Calculated properties

1. ordered Mg0.5Zn0.5O [P3m1], neutral Zn-site vacancy, in-plane strain: +2% biaxial, plane: (0001), cell size: 36 atoms, μ_i = μ_i(pure element): DFT-PBEsol defect formation energy 5.69 eV